DFT results

formula, space group, case, functional, remark, result
amorphous InGaZnO4 (cooled at 270 K/ps), -, "Zn atom (neighbours O at 1.86, 1.88 and 2.00 Å; nearest metal In at 2.82 Å; 4.59 Å from the defect) at an O vacancy holding one H (charge 0; as H on metal; the missing O was bonded to 1 In and 2 Ga; nearest metals Ga at 1.7 Å, Ga at 1.7 Å, Zn at 2.9 Å, In at 3.4 Å and Zn at 3.5 Å)", r²SCAN, not checked against measurements; a learned potential made the glass; the isotropic part lacks core polarization; this form is never the stable one in HSE06, isotropic value of the ⁶⁷Zn hyperfine A tensor 91.0 MHz; ⁶⁷Zn hyperfine coupling Axx (smallest-magnitude principal value) 79.0 MHz; principal value of A(⁶⁷Zn) with the second-largest magnitude 84.0 MHz; principal ⁶⁷Zn HFCC (largest in magnitude) 111 MHz
titanium nitride, "Fm-3m, cubic", "open ledge along [11-2] on the (111) surface terminated by the N layer, unreconstructed, one layer high, from the vicinal (243) surface with terraces 8.9 Å wide, second lowest-energy edge termination in PBEsol at midway chemical potentials, whose least coordinated atom is N with 2 neighbours, stoichiometric, mean over the N atoms with 3 neighbours within 2.53 Å", GGA-PBEsol, -, outward displacement from the bulk position normal to the vicinal surface -0.18 Å; mean bond strain with respect to the bulk crystal -9.6 %
3/4-ML F-covered AlN(0001) (ML = one F per top Al), -, "reaction Al* + F* + CH3OH(g) → Al(OCH3)* + HF(g) at a top Al atom (originally bonded to 3 N and 3 F), 1.33 nm² cell", HSE06-D3(BJ)//r²SCAN+rVV10, not checked against measurements; the polar slab has an unscreened field, ligand uptake energy (negative = exothermic) -0.39 eV
the reaction SiH2I2* → SiHI2* + H* on Si-terminated C54-TiSi2(111) precovered with 8.8 Br per nm², -, 1.36 nm² cell, RPBE//rev-vdW-DF2, "the layer has a lower arrangement that the search missed; the barrier may be too high, as the path starts above the reactants' lowest state; the surface itself rearranges; counts from the reactant's rearranged layer; the top may be too high, as its layer is in a higher form than the reactant's; the search may have missed a lower arrangement of the layer; may include a further rebuilding of the surface; the layer is metastable", energy of the activated complex relative to the reactant in the gas phase 3.01 eV
F⁻-mediated splitting of WO2(OH)-OWO2OH (WO3 model cluster) at its W–O bond under aqueous conditions, -, "6 further explicit waters, etchant at 1 mol/L, a path on which the metal first binds the new group", LC-ωPBE-D3(BJ)/SMD//B3LYP-D4, "this method missed its lab check; includes the metal's uptake of water; the metal may hold too few waters; forms with a further bridge, which can be much lower, were left out", "ΔG of the reactant complex vs. separated reactants (25 °C) -82.1 kJ/mol; first transition-state free energy referenced to the reactants at infinite separation (tungsten–fluorine bond formation, 25 °C) -58.4 kJ/mol; free energy at 25 °C of the intermediate with the bond unbroken and a new non-aqua ligand on the metal centre, relative to the isolated reactants -101.0 kJ/mol; Gibbs free energy of TS2 (W–O bond cleavage) relative to the separated reactants at 25 °C -58.5 kJ/mol; Gibbs free energy of the product complex relative to the separated reactants at 25 °C -76.5 kJ/mol"
indium phosphide, "F-43m, cubic", "Li_i at the In-terminated core of the 90° Shockley partial, Burgers vector 1/6⟨112⟩, line along ⟨110⟩, glide plane (111), core structure: glide set, with the double-period reconstruction, one defect per 16.7 Å of line", r²SCAN, -, "nearest-neighbor distance of Li at the dislocation core, charge state +1 2.49 Å; net atomic charge of Li at the dislocation core from Löwdin population analysis, charge state +1 0.75 e; distance of the lowest-energy site from the dislocation core centre, charge state +1 2.7 Å; excess Voronoi volume of its most stable site in the clean dislocation core, for charge state +1 -0.1 %"
amorphous In-Ga mixed oxide with a molar In-to-Ga ratio of 1:2, -, "O atom (bonded to 2 In and 2 Ga at 2.00 to 2.39 Å), defect-free, quenched sample 4", LAK on r²SCAN geometries, such values missed their lab check; a learned potential made the glass, ¹⁷O C_Q -1.94 MHz
monoclinic zirconium dioxide, -, "Cl–Ta complex (Cl_O–Ta_Zr), charge +1, spin 1/2, on the O site with 3 Zr at a mean 2.09 Å, about C1 symmetry, nucleus: Cl with 1 Ta at 2.37 Å, 2 Zr at 2.45 to 2.61 Å and 3 O at 2.63 to 2.71 Å, part of the defect, 2.37 Å from the atom with the most spin", PBEsol on HSE06 geometries, the isotropic part lacks core polarization; in a test radical the isotropic part was over 25% off the all-electron value, ³⁵Cl isotropic hyperfine coupling constant -4.13 MHz; anisotropic ³⁵Cl hyperfine parameter b (A∥ = a + 2b) 1.23 MHz
the reaction CoCp(CO)2* + O* → Co(CO)2* + cyclo[CH(O)CHCHCHCH]* on Co(0001), -, -, optB88-vdW//rev-vdW-DF2, "the same calculation in rev-vdW-DF2 missed its lab check; the path may rise further; a lower path, on which other bonds change too, may exist; only an estimate, as no saddle converged", reaction barrier referenced to the separately adsorbed reactants 2.90 eV
HfZrO4, Pc, "Si on Hf's site next to a vacancy of O, on the O site with 2 Hf + 1 Zr neighbours at a mean 2.11 Å, net spin 1 μB at charge -1 and 0 μB at charge -2", DD-r²SCAN + one-dimensional multiphonon theory with HSE06 coupling, "it has rearranged away from the named sites; a lower electronic state was found; such values missed their lab check badly, and real capture can be far faster", "direct multiphonon electron capture cross-section at 300 K, charge state -1 2e-16 cm²"
amorphous In-Zn oxide (In:Zn = 2:1), -, "O atom (bonded to 4 In; 3.36 Å from the defect) at an O vacancy (charge +2; the missing O was bonded to 3 In; nearest metals In at 2.3 Å, In at 2.7 Å, In at 2.8 Å, Zn at 2.9 Å and Zn at 3.0 Å)", LAK on r²SCAN geometries, such values missed their lab check; a learned potential made the glass; includes a lasting rearrangement of the glass, ¹⁷O C_Q 2.49 MHz
ruthenium monosilicide, "Pm-3m, cubic", "vacancy-assisted Ca migration, on Si's site, paired with a vacancy of Si, rich limits set by the pure elements or spontaneous vacancies, ignoring other compounds", PBEsol on r²SCAN geometries, the same calculation in r2SCAN missed its lab check; may not be converged with the cell's size; diffusion in real samples may be far faster, diffusion activation energy at the equilibrium vacancy concentration under Ru-rich conditions 2.61 eV; diffusion activation energy at the equilibrium vacancy concentration under Si-rich conditions 3.53 eV
amorphous Ga-Zn mixed oxide with a molar Ga-to-Zn ratio of 2:1, -, "Zn atom (with a share of the trapped electrons; neighbours O at 2.00, 2.01 and 2.08 Å; nearest metal Zn at 2.39 Å; 2.55 Å from the defect) at interstitial H (charge -1; as a hydroxyl; nearest metals Ga at 2.4 Å, Zn at 2.5 Å, Zn at 3.1 Å, Ga at 3.1 Å and Zn at 3.2 Å)", r²SCAN, "not checked against measurements; a learned potential made the glass; it may ionize in a larger cell; metals trap two of the electrons; without the cell's charged background, about 0.2 eV higher per unit of positive charge; with the core hole its sign may differ", initial-state chemical shift of the Zn 1s binding energy from its mean in the defect-free film 0.07 eV; initial-state ΔBE(Zn 1s) vs. the same atom without the defect -0.36 eV
atomic F adsorbed on Ir(111) precovered with 5.8 O per nm², -, 1.03 nm² cell, optB88-vdW//rev-vdW-DF2, the same calculation in rev-vdW-DF2 missed its lab check on clean surfaces, binding energy to the surface (negative if bound) -3.68 eV; change in adsorption energy relative to the clean surface (positive = weaker binding) -0.06 eV
amorphous hydrogenated silicon-rich nitride (SiN:H) with 13 atomic percent hydrogen (simulation cell Si52N56H16), -, "reaction Si-Si + HCl → Si-Cl + H-Si of one molecule with one Si-Si bond, at one 2.28 Å bond picked as typical, with the attacked Si bonded to 2 N and 2 Si, and the leaving Si to 2 N and 2 Si at angles of 86°, 102° and 119° to the bond", rev-vdW-DF2 on r²SCAN+rVV10 geometries, not checked against measurements; the glass is a bond-switching model, ΔE(free molecule + empty glass → pre-reaction complex) 0.21 eV
"near-interface regular Zr–O bond, a-ZrO2 on a-Al2O3", -, "1.3 Å into the amorphous ZrO2 from interface 1, total charge 0, reaction: Zr-O + H2 → Zr-H + H-O", r²SCAN+rVV10, one path at one site in one model; not checked against measurements, formation energy of the initial state from the neutral site and gas-phase H2 1.02 eV; ΔETS vs. neutral site + H2(g) 1.40 eV; relative energy of the final state (zero: separated neutral site and H2 gas molecule) 0.64 eV